Compound & Space group & Method & Result \\
\hline
In$_{2}$AgS$_{4}$ & Fd$\bar{3}$m, No. 227 & r²SCAN & absorption of a small sphere in water (400 to 700 nm) 3.9 μm²/μm³; absorption of a small sphere in water (700 to 1350 nm) 20 μm²/μm³ \\
Ir$_{12}$Rh$_{3}$Ni & P4/mmm, No. 123 & r²SCAN & mean Bader basin volume (Ni) 9.5 Å³; mean Bader basin volume (Rh) 12.6 Å³; mean Bader basin volume (Ir) 14.6 Å³ \\
VNaK$_{2}$I$_{6}$ & R$\bar{3}$, No. 148 & r2SCAN+U+rVV10 shifted to the HSE06 gap & refractive index at long wavelengths 2.04; electronic permittivity 4.14; refractive index at 589 nm 2.18; birefringence at long wavelengths 0.028; birefringence at 589 nm 0.257; onset of direct absorption at 1 per μm 1.86 eV \\
Sn$_{2}$Pt$_{9}$Cr & P4/mmm, No. 123 & r²SCAN & resistivity times mean free path along worst axis 21.8 ×10⁻¹⁶ Ω m²; spin polarisation of current 21 % \\
Sn$_{2}$PdIrCa & P4/nmm, No. 129 & r²SCAN & interband ε2 (3 eV) 6.9; interband ε2 (5 eV) 6.2 \\
C14H32Gd2O28 & P-1 & r2SCAN+rVV10 & volume 8.6 Å³/atom \\
SnPt$_{9}$Sb$_{2}$ & P2/m, No. 10 & r²SCAN & nearest neighbours (Pt–Sb) 2.69 Å; nearest neighbours (Pt–Pt) 2.74 Å; nearest neighbours (Pt–Sn) 2.82 Å \\
Sc$_{4}$O & Cmce, No. 64 & r²SCAN & energy of formation -1.27 eV/atom \\
Zn$_{3}$Ni$_{12}$Cr & P4/mmm, No. 123 & r²SCAN & mean Bader charge (Cr) 0.87 e; mean Bader charge (Ni) -0.15 e; mean Bader charge (Zn) 0.31 e \\
PbInNa & P4/nmm, No. 129 & HSE06 & calculated band gap 0.00 eV \\
FePt6Cu & Fm-3m & r²SCAN & elastic constant (C11) 327 GPa; elastic constant (C12) 206 GPa; elastic constant (C44) 107 GPa \\
Ag2SbS3 & Imm2 & r2SCAN+rVV10 & reflectance (450 nm) 28 %; reflectance (550 nm) 24 %; reflectance (633 nm) 28 %; reflectance (650 nm) 29 % \\